First-principles data

| Crystal | Space group | Case | Functional | Remark | Result |
|---|---|---|---|---|---|
| amorphous indium zinc oxide with an atomic In:Zn ratio of 1:2 | - | O atom (neighbours In at 2.04 Å (which has 5 O), Zn at 2.06 Å (5 O), Zn at 2.12 Å (4 O), In at 2.13 Å (5 O)), pristine structure from quench run 2, 1 eV line broadening, absolute energy scale set by the measured peak of ZnO | r2SCAN with a full core hole | such values missed their lab check; a learned potential made the glass | onset of the O K-edge absorption (where the cross-section reaches 0.25 Mb) 531.77 eV; centroid of the O K-edge absorption (over 528 to 548 eV) 538.49 eV; peak energy of the O K-edge absorption (1st of 5 peaks) 533.4 eV; peak energy of the O K-edge absorption (2nd of 5 peaks) 535.2 eV; peak energy of the O K-edge absorption (3rd of 5 peaks) 537.3 eV; peak energy of the O K-edge absorption (4th of 5 peaks) 542.6 eV |
| shorted MIM structure with iridium-terminated IrAl(001) plates and a (001)-oriented P4mm PbZr0.5Ti0.5O3 insulator | - | 17 cation planes thick, ending in (Zr,Ti)O2, ordered alloy, CsCl-type IrAl strained to fit the film, abrupt single-domain model | r2SCAN+rVV10 | the same calculation in HSE06 missed its lab check; the electrode is strained by up to 5.7%; sensitive to the k-mesh; carriers spilled into the film in r2SCAN+rVV10, so barriers and fields reflect a pinned band edge, not the interface | electron barrier (interface that the polarization points away from) 1.15 eV; electron barrier (interface that the polarization points toward) -0.24 eV; hole barrier (interface that the polarization points away from) 1.68 eV; hole barrier (interface that the polarization points toward) 3.06 eV |
| HF-modified H-Si(110) (originally one H on each top Si, 3.2 HF/nm² added) | - | recoil ejection of SiF3 from the surface, whole SiF3 group kicked along the outward surface normal, 1 Si–Si bond to the surface, group's Si atom 0.97 Å below the topmost atom, 1.25 nm² cell, 0 K | r2SCAN+rVV10 on r2SCAN geometries | the same calculation in r2SCAN missed its lab check on differences between elements' cohesive energies | frozen-atom removal energy (to take neutral SiF3 far away with every atom frozen) 3.44 eV |
| monoclinic ZrO2 | - | N_O-Ti_Zr pair, lowest-energy configuration for each charge state | DFT (r2SCAN) | the supercell may bias an open shell's anisotropy; not checked against measurements | slope of the formation energy with tensile biaxial strain in the (001) plane (charge +2, Fermi level at the valence band top) 111 meV/%; slope of the formation energy with tensile strain under uniaxial stress along [100] (charge +2, Fermi level at the valence band top) 48 meV/% |
| gas-phase reaction WH3Cl2 + H2 → WH4Cl + HCl | - | - | collision-limit rate theory on ωB97M-V//ωB97X-D3(BJ) | this method missed its lab check on rates; no saddle was found, and the real rate may be far lower; a second search found a slower path, over a saddle; strong spin-orbit coupling is left out | log10 of an upper bound on the reaction probability per collision (100 °C, high-pressure limit) -18.3; log10 of an upper bound on the reaction probability per collision (200 °C, high-pressure limit) -14.2; log10 of an upper bound on the reaction probability per collision (300 °C, high-pressure limit) -11.6; log10 of an upper bound on the reaction probability per collision (400 °C, high-pressure limit) -9.8 |
| MgO | Fm-3m | Li on Mg's site next to Na on Mg's site, charge -1, spin 1/2, about Cs symmetry, nucleus: Li with 5 O at 1.98 to 2.20 Å, part of the defect, 2.42 Å from the atom with the most spin | PBEsol on HSE06 geometries | HSE06, which gave the structure, may spread the hole too far | isotropic ⁷Li hyperfine coupling a -1.90 MHz; axial ⁷Li hyperfine coupling b (A∥ = a + 2b) 0.85 MHz; quadrupole coupling eQVzz/h of ⁷Li 0.00 MHz; net spin on the atom (in its Voronoi cell) 0.000 electrons |
| a-In–Ga–Zn–O with cation ratio In:Ga:Zn = 2:3:1 | - | O atom (neighbours Ga at 1.95 Å (which has 5 O), In at 2.17 Å (4 O), In at 2.26 Å (5 O), In at 2.34 Å (6 O); 2.74 Å from the defect) at an O vacancy holding one H (charge 0; as H on metal; the missing O was bonded to 2 In and 2 Ga; nearest metals Ga at 2.0 Å, In at 2.1 Å, Ga at 2.2 Å, In at 2.2 Å and Zn at 3.4 Å) | DFT (r2SCAN) | not checked against measurements; a learned potential made the glass; it may ionize in a larger cell; this form is never the stable one in HSE06 | isotropic ¹⁷O hyperfine coupling -61.4 MHz; principal ¹⁷O hyperfine value (smallest in size) -50.5 MHz; principal ¹⁷O hyperfine value (middle in size) -50.9 MHz; principal ¹⁷O hyperfine value (largest in size) -82.7 MHz |
| a Ga vacancy near the interface of SiO2 on GaN(1-100) | - | 4.3 Å into the GaN from interface 2, at a site bonded to 4 N | HISS | one site in one model; the defect moves or rebonds away from this site; not converged with the cell's size; the same calculation in HSE06 missed its lab check | effective correlation energy U (charge +3) 1.16 eV; effective correlation energy U (charge +2) -0.25 eV; effective correlation energy U (charge +1) -0.74 eV |
| quartz-type GeO2 | - | V_Ge-V_O pair, charge state +1, total spin 1/2, approximate point group C1 | DD-PBE0 on HSE06 geometries | - | net spin on all the Ge atoms -0.01 electrons; net spin on all the O atoms 1.01 electrons |
| Zn2SnO4 (P4122) with Ga on 3.12% of the Zn sites (7.7×10²⁰ cm⁻³) | - | periodic array of neutral dopants, site beside 6 O, at the undoped r2SCAN lattice, site symmetry 2, no spin-orbit coupling | DFT (r2SCAN) | not checked against measurements; another form is close in energy, and other methods may prefer it | Fermi level above the conduction band edge 0.968 eV |
| amorphous indium gallium oxide with an atomic In:Ga ratio of 3:1 | - | In atom (bonded to 6 O at 2.12 to 2.36 Å), quenched sample no. 5, free of defects | HSE06 on r2SCAN geometries | such values missed their lab check, which had only other elements; a learned potential made the glass | quadrupole coupling C_Q of ¹¹⁵In -163 MHz |
| hydroxylated hexagonal La2O3(0001), with 10.0 OH per nm² | - | surface O atom (bonded to H and 2 La; 0.2 Å above the adsorbate-free surface's top heavy atom) beside reacted XeF2 (split into Xe (with no bond to the surface) and 2 × F (on La)), coverage 0.83 per nm² | PBEsol ΔSCF on r2SCAN+rVV10 geometries | its lab check passed, but had no case like this; one of several forms of this termination; the surface is metastable, as it has a lower form; the substrate's O line converged slowly; other products may be lower; a little less sure, as it converged slowly | core-level O 1s binding-energy shift (relative to the substrate's own line) 1.82 eV |
| a-In–Ga–Zn–O with cation ratio In:Ga:Zn = 2:1:1 | - | In atom (with a share of the trapped electrons; neighbours O at 2.20, 2.20, 2.25, 2.29 and 2.37 Å; nearest metal In at 2.78 Å; 3.38 Å from the defect) at interstitial H (charge -1; as a hydroxyl; nearest metals In at 2.4 Å, Ga at 2.5 Å, In at 2.8 Å, In at 2.8 Å and In at 3.2 Å) | LAK on r2SCAN geometries | such values missed their lab check, which had only other elements; a learned potential made the glass; it may ionize in a larger cell; metals trap two of the electrons, and in HSE06 such forms are almost never as stable as charge +1; includes a lasting rearrangement of the glass | quadrupole coupling C_Q of ¹¹⁵In -324 MHz; field-gradient asymmetry η 0.52 |
| reaction Co(tmeda)Cl2* → CoCl2* + tmeda* on Co/Si-terminated CoSi(100) precovered with 5.1 CH3 per nm² | - | 1.56 nm² cell, tmeda: tetramethylethylenediamine | RPBE//rev-vdW-DF2 | no saddle was found on the path; the reactant is unbound in this method, so this means little; the top lies below the separated reactants or products | energy of the proposed path's top above the adsorbed reactant -0.12 eV |
| oxygen vacancy near the interface between amorphous Al2O3 and ZnO(11-20) | - | d = 2.4 Å from interface 2 into ZnO, NN: 4 Zn | TASK | one site in one model; shallow levels aren't counted | stable charge with the Fermi level at the VBM of ZnO 2 e; stable charge with the Fermi level at the CBM of ZnO 0.00 e |
| single platinum adatom at an A-type step, with its square microfacet, on Hf(0001) | - | - | DFT (PBEsol) | - | distance to the nearest Hf atom (at the step's foot) 2.61 Å; magnitude of its Hirshfeld spin moment (at the step's foot) 0.00 μB |
| amorphous Ga-Zn oxide (Ga:Zn = 5:1) | - | O atom (neighbours Ga at 1.81 Å (which has 4 O), Ga at 1.90 Å (4 O), Zn at 1.93 Å (3 O); 2.77 Å from the defect) at an O vacancy holding one H (charge +1; as H on metal; the missing O was bonded to 2 Ga and 1 Zn; nearest metals Ga at 1.6 Å, Zn at 2.3 Å, Ga at 2.8 Å, Ga at 2.8 Å and Ga at 3.2 Å) | HSE06 ΔSCF on r2SCAN geometries | not checked against measurements; a learned potential made the glass; without the cell's charged background, about 0.2 eV higher per unit of positive charge | core-level O 1s binding-energy shift (relative to its element's mean in the defect-free film) 0.68 eV |
| borosilicate glass (Si30B8O72 model, Si:B = 15:4) | - | one CO2 molecule, guest stationary in the most stable position of one cell, its centre 2.67 Å from the nearest atom of the empty glass, nearest guest–host pair O–B at 2.75 Å | r2SCAN+rVV10 | the glass is a bond-switching model; a lower site may be missing | harmonic wavenumber of the guest with the glass held still (highest mode) 2410 cm-1; harmonic wavenumber of the guest with the glass held still (2nd highest mode) 1350 cm-1; harmonic wavenumber of the guest with the glass held still (3rd highest mode) 640 cm-1; harmonic wavenumber of the guest with the glass held still (4th highest mode) 630 cm-1; harmonic wavenumber of the guest with the glass held still (5th highest mode) 150 cm-1; harmonic wavenumber of the guest with the glass held still (6th highest mode) 120 cm-1 |
| GeSe in non-crystalline form | - | reaction Ge-Se + H2O → Ge-OH + H-Se of one molecule with one Ge-Se bond, for the bond with the lowest-lying transition state identified | r2SCAN on r2SCAN+rVV10 geometries | barely checked against measurements; a learned potential made the glass; probably about 0.2 eV too low, to judge by coupled cluster on molecules | activation barrier (from the molecule's lowest state beside the bond) 0.69 eV |
| reaction Mo(CH2CHCH2)Cp(CO)2* → MoCp(CO)2* + CH2CHCH2* on Mo(321) precovered with 10.8 NH per nm² | - | 1.67 nm² surface supercell | optB88-vdW//rev-vdW-DF2 | the same calculation in rev-vdW-DF2 missed its lab check on clean surfaces' barriers; an adsorbed state may be short-lived; it may split as it lands; only an estimate, as no saddle converged | activation barrier from the adsorbed reactant 1.25 eV |
| oxygen on the nitrogen site near the SiO2/Si3N4 interface | - | distance to interface 2 = 0.5 Å, in a-Si3N4, Si coordination number 3 | TASK | one site in one model; shallow levels aren't counted | stable charge with the Fermi level at the VBM of amorphous Si3N4 1 e; stable charge with the Fermi level at the CBM of amorphous Si3N4 -1 e |
| a-In–Ga–Zn–O with cation ratio In:Ga:Zn = 1:3:6 | - | O atom (bonded to 2 Ga and 2 Zn; 3.73 Å from the defect) at an O vacancy (charge 0; the missing O was bonded to 1 In, 1 Ga and 2 Zn; nearest metals Zn at 1.6 Å, Zn at 1.7 Å, In at 2.2 Å, Ga at 2.4 Å and Zn at 2.8 Å) | DFT (r2SCAN) | such values missed their lab check; a learned potential made the glass | quadrupole coupling C_Q of ¹⁷O 4.39 MHz; field-gradient asymmetry η 0.40 |
| NiAl | Pm-3m | iridium diffusion by exchange with a vacancy, substitutional on the Ni site, paired with V_Ni | DFT (r2SCAN) | this method missed its lab check | activation energy of diffusion at a fixed vacancy concentration 3.48 eV |
| hydroxylated α-cristobalite SiO2(101) (single silanols, 4.9 OH/nm²) | - | band of the scissor of SiH2 bonded to N and O (one mode per cell) at the reacting site after the step O-SiMe3* + SiH2(NEt2)2 → O-SiH2(NEt2)* + SiMe3(NEt2) (earlier: SiMe3(NMe2) binds at O-H and loses NMe2 as HNMe2), 1.6 nm² supercell | DFT (PBEsol) | not checked against measurements; the product may have lower forms | infrared intensity (per cell, field normal to the surface) 25 km/mol |
| theta-Al2O3 | - | F_O-V_O pair, charge 0, spin 1/2, on the O site with 3 Al at a mean 1.83 Å and the O site with 3 Al at a mean 1.79 Å, about C1 symmetry, nucleus: O with 3 Al at 1.75 to 1.89 Å, 3.09 Å from the atom with the most spin | DD-PBE0 on HSE06 geometries | - | isotropic ¹⁷O hyperfine coupling a -37.6 MHz; axial ¹⁷O hyperfine coupling b (A∥ = a + 2b) -4.84 MHz; quadrupole coupling eQVzz/h of ¹⁷O 2.81 MHz; net spin on the atom (in its Voronoi cell) 0.038 electrons |
| monoclinic HfO2 | - | point defect W_i, total magnetic moment 1 μB for q = +3 and 0 μB for q = +2 | HISS | the host also self-traps holes; such values missed their lab check | emission width at 0 K (hole capture at charge +2) 0.48 eV |
| 2H-AlN | - | point defect Na_Al, total magnetic moment 3 μB for q = +1 and 2 μB for q = 0 | hybrid DFT (HSE06) | the spin is unsure; such values missed their lab check | emission width at 0 K (electron capture at charge +1) 0.40 eV |
| monoclinic (P21/c) Hf0.5Zr0.5O2 with Lu on 6.25% of the cation sites and compensating vacancies on 1.56% of the O sites | - | clamped to the polar phase's (001) plane at +2% biaxial strain, in its own lowest orientation, one quasi-random Hf15Zr15Lu2O63 cell | DFT (PBEsol) | not checked against measurements | energy relative to the polar Pca21 film -80.6 meV per formula unit |
| zinc-blende ZnSe | F-43m | Sn on Zn's site, charge 0 | DFT (r2SCAN) | such values missed their lab check, which had only other elements | initial-state Se 3d binding-energy shift from the perfect crystal (mean over 3 atoms 2.8 Å from the defect's centre, the lower in value of 2 sorts there) -0.25 eV; initial-state Se 3d binding-energy shift from the perfect crystal (one atom 2.8 Å from the defect's centre, the higher in value of 2 sorts there) -0.15 eV; initial-state Zn 2p binding-energy shift from the perfect crystal (mean over 3 atoms 4.0 Å from the defect's centre) 0.02 eV; initial-state Zn 2p binding-energy shift from the perfect crystal (mean over 8 atoms 4.1 Å from the defect's centre) 0.02 eV; initial-state Se 3d binding-energy shift from the perfect crystal (mean over 3 atoms 4.6 Å from the defect's centre) 0.05 eV; initial-state Se 3d binding-energy shift from the perfect crystal (one atom 4.7 Å from the defect's centre) 0.04 eV |
| clean 2×1-reconstructed Ge(001) surface | - | band of the symmetric P-H stretch of PH2 bonded to Ge (one mode per cell) at the reacting site after the step PH3(g) → PH2* + H* (at the two atoms of one dimer (bare Ge and bare Ge)), 2.6 nm² supercell | r2SCAN+rVV10 | not checked against measurements; the product may have lower forms | infrared intensity (per cell, field normal to the surface) 0.4 km/mol |
| TiSi2(C54)(001), rearranged from the bare surface, at 3.8 adsorbed O per nm² | - | surface unit cell of 1.57 nm² | r2SCAN+rVV10 | a rebuilt layer, which a real surface needn't reach | mean Bader charge before the modification (surface Si bonded to 1 O of the added atoms) -0.59 e; mean Bader charge after the modification (surface Si bonded to 1 O of the added atoms) 0.23 e; mean length of the intact back bonds to Si, Ti before the modification (surface Si bonded to 1 O of the added atoms) 2.560 Å; mean length of the intact back bonds to Si, Ti after the modification (surface Si bonded to 1 O of the added atoms) 2.516 Å |
| bare Ni(111) | - | ordered monolayer of the phosphonic acid C12H27O3P (R-PO(OH)2 → RPO3* + H2, R = dodecyl), 3.85 molecules per nm², 1 per cell | optB88-vdW on rev-vdW-DF2 geometries | not checked against measurements; noisy by about 0.05 eV | work function of the uncoated surface 5.39 eV |